DFT results

Au$_{4}$BrClK$_{5}$Rb (space group #44) | DFT-HSE06 (remark: doubtful: it includes the strain energy of another functional's geometry) | energy relative to the composition-weighted average of Rb$_{6}$Au$_{4}$BrCl and K$_{6}$Au$_{4}$BrCl in their I4/mmm forms 0.418 meV/atom